DFT results

Q: What does r2SCAN meta-GGA give for BiAg₅O₄ (P2₁/c)?
A: The bulk over shear modulus is 4.63, the longitudinal sound speed is 3.08 km/s, the transverse sound speed is 1.26 km/s, the mean sound speed is 1.43 km/s, the Debye temperature is 167 K and the minimum lattice thermal conductivity is 0.48 W/(m K).

Task: estimate the r2SCAN meta-GGA result for Al₅Ir₄Nb (P4/mmm) (remark: metallic, and in good metals electrons carry most of the heat).
Answer: bulk over shear modulus 1.77, longitudinal sound speed 5.74 km/s, transverse sound speed 3.26 km/s, mean sound speed 3.62 km/s, Debye temperature 447 K and minimum lattice thermal conductivity 1.2 W/(m K)

Q: What does r2SCAN meta-GGA give for Cu₅PtPd₄ (P4/mmm) (remark: metallic, and in good metals electrons carry most of the heat)?
A: The bulk over shear modulus is 3.76, the longitudinal sound speed is 4.57 km/s, the transverse sound speed is 2.03 km/s, the mean sound speed is 2.29 km/s, the Debye temperature is 288 K and the minimum lattice thermal conductivity is 0.86 W/(m K).

Q: What does r2SCAN meta-GGA give for IrRh₂Nb₃ (P4/mmm) (remark: metallic, and in good metals electrons carry most of the heat)?
A: The bulk over shear modulus is 2.77, the longitudinal sound speed is 5.56 km/s, the transverse sound speed is 2.74 km/s, the mean sound speed is 3.08 km/s, the Debye temperature is 366 K and the minimum lattice thermal conductivity is 0.98 W/(m K).

Q: What does r2SCAN meta-GGA give for V4P3 (Cmcm) (remark: metallic, and in good metals electrons carry most of the heat)?
A: The bulk over shear modulus is 1.49, the longitudinal sound speed is 7.62 km/s, the transverse sound speed is 4.53 km/s, the mean sound speed is 5.02 km/s, the Debye temperature is 632 K and the minimum lattice thermal conductivity is 1.7 W/(m K).

Q: What does r2SCAN meta-GGA give for Mn2Ge (P63/mmc) (remark: metallic, and in good metals electrons carry most of the heat)?
A: The bulk over shear modulus is 1.96, the longitudinal sound speed is 4.57 km/s, the transverse sound speed is 2.52 km/s, the mean sound speed is 2.81 km/s, the Debye temperature is 343 K and the minimum lattice thermal conductivity is 0.90 W/(m K).

Task: estimate the r2SCAN meta-GGA result for Ti₆Ba₂O₁₁N₂ (Cm).
Answer: bulk over shear modulus 1.96, longitudinal sound speed 7.18 km/s, transverse sound speed 3.96 km/s, mean sound speed 4.41 km/s, Debye temperature 561 K and minimum lattice thermal conductivity 1.5 W/(m K)

Q: What does r²SCAN+U give for CsMnGa2(PO4)3·2H2O (C2/c)?
A: The bulk over shear modulus is 2.27, the longitudinal sound speed is 5.83 km/s, the transverse sound speed is 3.07 km/s, the mean sound speed is 3.44 km/s, the Debye temperature is 449 K and the minimum lattice thermal conductivity is 1.3 W/(m K).

Q: What does r2SCAN meta-GGA give for Ti₄CrSe₈ (C2/m) (remark: metallic, and in good metals electrons carry most of the heat)?
A: The bulk over shear modulus is 1.37, the longitudinal sound speed is 4.31 km/s, the transverse sound speed is 2.62 km/s, the mean sound speed is 2.90 km/s, the Debye temperature is 313 K and the minimum lattice thermal conductivity is 0.70 W/(m K).

Q: What does r2SCAN meta-GGA give for CoNa₃O₂ (P4₂/mnm)?
A: The bulk over shear modulus is 3.06, the longitudinal sound speed is 4.86 km/s, the transverse sound speed is 2.32 km/s, the mean sound speed is 2.61 km/s, the Debye temperature is 304 K and the minimum lattice thermal conductivity is 0.81 W/(m K).

Task: estimate the r2SCAN meta-GGA result for Fe₈Nb₃Ti (R3m) (remark: metallic, and in good metals electrons carry most of the heat).
Answer: bulk over shear modulus 1.75, longitudinal sound speed 6.05 km/s, transverse sound speed 3.45 km/s, mean sound speed 3.83 km/s, Debye temperature 478 K and minimum lattice thermal conductivity 1.3 W/(m K)

Task: estimate the r2SCAN meta-GGA result for AlBa₃Sb₂O₉ (P3̄m1) (remark: metallic, and in good metals electrons carry most of the heat).
Answer: bulk over shear modulus 1.65, longitudinal sound speed 6.42 km/s, transverse sound speed 3.72 km/s, mean sound speed 4.13 km/s, Debye temperature 516 K and minimum lattice thermal conductivity 1.4 W/(m K)

Q: What does r2SCAN meta-GGA give for CuMgSc (P6̄2m) (remark: metallic, and in good metals electrons carry most of the heat)?
A: The bulk over shear modulus is 2.88, the longitudinal sound speed is 5.19 km/s, the transverse sound speed is 2.53 km/s, the mean sound speed is 2.84 km/s, the Debye temperature is 319 K and the minimum lattice thermal conductivity is 0.81 W/(m K).

Q: What does r²SCAN+rVV10 give for SrCa2Sn3Te6 (C2/m)?
A: The bulk over shear modulus is 1.68, the longitudinal sound speed is 3.75 km/s, the transverse sound speed is 2.16 km/s, the mean sound speed is 2.40 km/s, the Debye temperature is 222 K and the minimum lattice thermal conductivity is 0.43 W/(m K).

Task: estimate the r2SCAN meta-GGA result for ordered NbAs₀.₅P₀.₅ (Imm2) (remark: metallic, and in good metals electrons carry most of the heat).
Answer: bulk over shear modulus 1.72, longitudinal sound speed 6.70 km/s, transverse sound speed 3.83 km/s, mean sound speed 4.26 km/s, Debye temperature 495 K and minimum lattice thermal conductivity 1.2 W/(m K)

Task: estimate the r2SCAN meta-GGA result for RuAgF₇ (P2₁/c).
Answer: bulk over shear modulus 2.73, longitudinal sound speed 2.40 km/s, transverse sound speed 1.19 km/s, mean sound speed 1.34 km/s, Debye temperature 164 K and minimum lattice thermal conductivity 0.45 W/(m K)